Simulation summary

Calculations on MnBa2O3 (Immm) with PBEsol+U yield a density of states within about 0.2 eV of the Fermi level of 0.139 states/eV per atom, a spin polarisation near the Fermi level of -29.35 % and a largest spin moment on one atom of 3.768 μB.
Calculations on FrOsF6 (R-3m) (+2% biaxial strain in the (10-10) plane, other dimensions held) with HSE yield a largest spin moment on one atom of 1.729 μB, an energy relative to the unstrained cell of 1.167 meV/atom and a mean in-plane stress, positive in tension of 0.426 GPa.
With GW (G₀W₀@r2SCAN), we obtain for Cu2Mg2Ba3P4 (P-3m1) (on the lattice of Ba3Mg2Cu2As4) a calculated smallest direct gap of 1.229 eV.
With DFT-LDA, we obtain for ZrZnK2S4 (P2/m) a mean electron effective mass of 0.44 m_e.